DFT results

Q: What does DFT-r2SCAN give for zircon-type thorium germanate?
A: The lattice thermal conductivity along the most conductive direction at 300 K (BTE, r2SCAN) is 12.26 W m⁻¹ K⁻¹ and the r2SCAN isotope effect P = (κ_pure − κ_nat)/κ_nat on the lattice thermal conductivity at 300 K is 0.33 %.